InGaZnO$_4$ (R3m) doped with bromine to 7.7×10²⁰ atoms/cm³ (1.56% of the oxygen sites), separate Ga and Zn layers, neutral dopants (periodic supercell), site neighbored by 1 Ga and 3 Zn, pristine r2SCAN lattice, spin-orbit coupling excluded by r2SCAN (remark: not checked against measurements) => ΔE$_{VBM}$ (doped minus undoped, host cores aligned) -0.080 eV, fraction of spectral weight preserved at the valence band edge 88 %, Br character of the VBM 1.2 %, change in CBM energy due to doping, with the host atom cores as reference -0.008 eV, Bloch character retained by the conduction band edge 98 %, Br character of the CBM 0.5 %
zero-bias junction of FE ZrO$_2$(001) (Pca2_1) with Ti-terminated TiN(111) on both sides, 8 cation planes thick, rock-salt TiN strained to fit the film, abrupt single-domain model, polarization counted from cubic fluorite, with 1/2 F added for each outermost cation at its top interface, polarized away from the top interface by r²SCAN+rVV10 (remark: the same calculation in HSE06 missed its lab check; a band edge is near the Fermi level in r2SCAN+rVV10, so carriers may spill into the film; electrons in the film probably pin an interface's barrier) => φ$_{Bn}$ at the interface where P points from the electrode into the film 0.75 eV, φ$_{Bn}$ at the interface where P points from the film into the electrode 0.25 eV, Φ$_p$ (P pointing away from the interface) 3.68 eV, depth of the valence-band maximum below the electrode Fermi level (P toward the interface) 4.19 eV
NH3 adsorbed on Ru(0001) precovered with 1.3 cod per nm², 1.59 nm² cell, cod: 1,5-cyclooctadiene by rev-vdW-DF2 => Bader charge on the adsorbate (net) 0.10 e, adsorption-induced work function change -0.31 eV, highest harmonic wavenumber of the adsorbate 3423 cm⁻¹
borophosphosilicate glass with three B and two P to 14 Si (modelled as Si28B6P4O75), reaction Si-O + CH3OH → Si-OCH3 + H-O of one molecule with one Si-O bond, at one 1.66 Å bond picked for a low transition state, with the attacked Si bonded to 4 O, and the leaving O to 1 P and 1 Si at an angle of 123° to the bond, at the transition state by r²SCAN+rVV10 (remark: the glass is a bond-switching model; other bonds change too; a higher saddle may lie on the way) => distance between the attacked Si and the leaving O 2.28 Å, interatomic distance from the attacked Si center to the O of the reacting molecule 1.75 Å, O(molecule)–H(transferred) distance 1.01 Å, distance d(O–H) between the leaving and transferred atoms 2.33 Å
amorphous gallium zinc oxide with an atomic Ga:Zn ratio of 5:1, Ga atom (with a share of the trapped electrons; neighbours O at 1.84, 1.89 and 1.93 Å; nearest metal Ga at 2.39 Å; 2.46 Å from the defect) at an O vacancy holding one H (charge -1; as H on metal; the missing O was bonded to 3 Ga; nearest metals Ga at 1.9 Å, Ga at 2.0 Å, Ga at 2.5 Å, Ga at 2.9 Å and Zn at 3.0 Å) by LAK ΔSCF on r²SCAN geometries (remark: not checked against measurements; a learned potential made the glass; metals trap two of the electrons; includes a lasting rearrangement of the glass; without the cell's charged background, about 0.2 eV higher per unit of positive charge) => Ga 2p core-level shift (CLS) from the mean Ga binding energy in the pristine film -0.97 eV
melt-quenched amorphous InGaZnO$_4$ (quench rate 3 K/ps), O atom (bonded to 1 In, 1 Ga and 1 Zn; 2.97 Å from the defect) at an O vacancy holding one H (charge +1; as H on metal; the missing O was bonded to 2 In and 2 Zn; nearest metals Zn at 1.9 Å, In at 2.0 Å, Zn at 2.3 Å, In at 2.4 Å and Ga at 3.4 Å) by r2SCAN (remark: not checked against measurements; a learned potential made the glass; without the cell's charged background, about 0.2 eV higher per unit of positive charge; with the core hole its sign may differ) => initial-state oxygen 1s core-electron binding energy minus its mean value in the film without defects -0.09 eV, initial-state contribution to the O 1s binding energy shift, referenced to the same atom with no defect present 0.20 eV
F penetration into Cu(111), 5.9 at./nm² of adsorbed F (3 per simulation cell), weakest-bound atom migrating from the shallower (≤ 2.15 Å) to the deeper (2.15–4.3 Å) subsurface region, most stable site in each, others as surface spectators by rev-vdW-DF2 (remark: not checked against measurements; a host atom moved far off its site; metastable, as a structure with another adatom moved lies lower; the saddle leads to a state with a displaced host atom; not the effective barrier, as the route passes a lower minimum that would trap the atom) => energy of the saddle point relative to the starting site, without zero-point energy 0.53 eV
anatase (TiO$_2$), complex formed by a substitutional Al impurity at the Ti site and a substitutional F impurity at the O site, charge +1, spin 1/2, about C1 symmetry, nucleus: O with 3 Ti at 1.91 to 2.00 Å, 2.71 Å from the atom with the most spin by HSE06 (remark: a lower, rearranged state exists) => p contribution to the site's PAW-sphere spin magnetisation 0.035 electrons